DFT results

We ran MACE-MPA-0 (machine-learned potential) on Ba₃SiSe₅ (No. 140) and found that its elastic stiffness constant C44 is 23.78 GPa, its Voigt-Reuss-Hill Poisson ratio ν_VRH is 0.301, its v_L (polycrystal) is 3.362 km s⁻¹, its speed of sound (shear waves, polycrystal) is 1.794 km s⁻¹ and its θ_D from the mean sound velocity is 190.0 K.